formula  symmetry  system  method  result
Hf3NbC2Si2  P3m1  +1.5% uniaxial strain along [1-100]  PET-OMat-S (machine-learned potential)  E_strain 2.249 meV atom⁻¹; uniaxial normal stress (compression negative) 3.117 GPa
PtNi6Au  P4/mmm  -2.25% biaxial strain in the (001) plane, other dimensions held  EAM (force field)  E_strain 16.09 meV atom⁻¹; average in-plane stress (σxx + σyy)/2 (tensile > 0) -10.29 GPa